Simulation summary

Formula & Method & Remark & Energy of formation [eV atom⁻¹] \\
\hline
La$_{2}$O$_{3}$-doped SiO$_{2}$ glass (22 mol% La$_{2}$O$_{3}$) & r2SCAN meta-GGA & a learned potential made the glass & -3.211 \\
Se$_{45.4}$As$_{29}$S$_{25.6}$ glass & r²SCAN+D3 & a learned potential made the glass & 0.00435 \\
amorphous As27Si14S59 & r²SCAN+D3 & a learned potential made the glass & -0.311 \\
S$_{40}$Ge$_{33}$Si$_{15}$Ga$_{12}$ glass & r²SCAN+D3 & a learned potential made the glass & -0.246 \\
La$_{0.5}$Si$_{0.5}$O$_{x}$N$_{y}$ glass (N/(N+O) = 0.16) & r2SCAN meta-GGA & a learned potential made the glass & -3.031 \\
S$_{56}$Ge$_{29}$Ga$_{15}$ glass & r²SCAN+D3 & a learned potential made the glass & -0.396 \\
amorphous Ta37Al35La28 oxide & r2SCAN meta-GGA & a learned potential made the glass & -3.262 \\
Se$_{47.6}$S$_{20.4}$Ge$_{19}$Ga$_{13}$ glass & r²SCAN+D3 & a learned potential made the glass & -0.311 \\
SiO$_{2}$-MgO-Al$_{2}$O$_{3}$-Y$_{2}$O$_{3}$ glass (41.1 mol% MgO, 11.4 mol% Al$_{2}$O$_{3}$ and 2.9 mol% Y$_{2}$O$_{3}$, balance SiO$_{2}$) & r2SCAN meta-GGA & a learned potential made the glass & -3.011 \\
S$_{40}$Ge$_{32}$Sb$_{14}$Si$_{14}$ glass & r²SCAN+D3 & a learned potential made the glass & -0.196 \\
SiO$_{2}$-Ta$_{2}$O$_{5}$-La$_{2}$O$_{3}$ glass (25.9 mol% Ta$_{2}$O$_{5}$ and 22.2 mol% La$_{2}$O$_{3}$, balance SiO$_{2}$) & r2SCAN meta-GGA & a learned potential made the glass & -3.195 \\
S$_{51}$Ge$_{34}$Ga$_{15}$ glass & r²SCAN+D3 & a learned potential made the glass & -0.340 \\
Si$_{0.93}$Mg$_{0.07}$O$_{x}$N$_{y}$ glass (N/(N+O) = 0.16) & r2SCAN meta-GGA & a learned potential made the glass & -2.547 \\
S$_{60}$As$_{25}$Ge$_{15}$ glass & r²SCAN+D3 & a learned potential made the glass & -0.165 \\
Al$_{2}$O$_{3}$-SiO$_{2}$-MgO-Y$_{2}$O$_{3}$ glass (26.7 mol% Al$_{2}$O$_{3}$, 19.8 mol% MgO and 5.3 mol% Y$_{2}$O$_{3}$, balance SiO$_{2}$) & r2SCAN meta-GGA & a learned potential made the glass & -3.062 \\
amorphous Mg61Al39 oxide & r2SCAN meta-GGA & a learned potential made the glass & -2.918 \\
Al$_{2}$O$_{3}$-SiO$_{2}$-Y$_{2}$O$_{3}$ glass (30.3 mol% Al$_{2}$O$_{3}$ and 19.5 mol% Y$_{2}$O$_{3}$, balance SiO$_{2}$) & r2SCAN meta-GGA & a learned potential made the glass & -3.243 \\
S$_{47}$Ge$_{29}$As$_{24}$ glass & r²SCAN+D3 & a learned potential made the glass & -0.138 \\
La$_{0.65}$Si$_{0.35}$O$_{x}$N$_{y}$ glass (N/(N+O) = 0.2) & r2SCAN meta-GGA & a learned potential made the glass & -3.042 \\
S$_{28.6}$As$_{27}$Te$_{26.4}$Si$_{18}$ glass & r²SCAN+D3 & a learned potential made the glass & -0.191 \\
amorphous Si oxide & r2SCAN meta-GGA & a learned potential made the glass & -2.914 \\
SiO$_{2}$-Al$_{2}$O$_{3}$-SrO glass (25.4 mol% Al$_{2}$O$_{3}$ and 20.1 mol% SrO, balance SiO$_{2}$) & r2SCAN meta-GGA & a learned potential made the glass & -3.086 \\
S$_{65}$Si$_{20}$As$_{15}$ glass & r²SCAN+D3 & a learned potential made the glass & -0.428 \\
S$_{66.5}$Si$_{20}$Ge$_{13.5}$ glass & r²SCAN+D3 & a learned potential made the glass & -0.494 \\
S$_{44}$As$_{27}$Ge$_{18}$Ga$_{11}$ glass & r²SCAN+D3 & a learned potential made the glass & -0.236 \\
Se$_{85}$Ge$_{9}$Si$_{6}$ glass & r²SCAN+D3 & a learned potential made the glass & -0.0809 \\
Te$_{84}$Ge$_{16}$ glass & r²SCAN+D3 & a learned potential made the glass & 0.0850 \\
SiO$_{2}$-La$_{2}$O$_{3}$ glass (28.2 mol% La$_{2}$O$_{3}$, balance SiO$_{2}$) & r2SCAN meta-GGA & a learned potential made the glass & -3.289 \\
S$_{67.2}$Ge$_{18}$Se$_{14.8}$ glass & r²SCAN+D3 & a learned potential made the glass & -0.108 \\
Al$_{2}$O$_{3}$-doped SiO$_{2}$ glass (11.1 mol% Al$_{2}$O$_{3}$) & r2SCAN meta-GGA & a learned potential made the glass & -2.929 \\
Al$_{2}$O$_{3}$-La$_{2}$O$_{3}$-SiO$_{2}$-TiO$_{2}$ glass (29.1 mol% La$_{2}$O$_{3}$, 26.7 mol% SiO$_{2}$ and 11.3 mol% TiO$_{2}$, balance Al$_{2}$O$_{3}$) & r2SCAN meta-GGA & a learned potential made the glass & -3.346 \\
S$_{64}$Ge$_{21}$Ga$_{15}$ glass & r²SCAN+D3 & a learned potential made the glass & -0.423 \\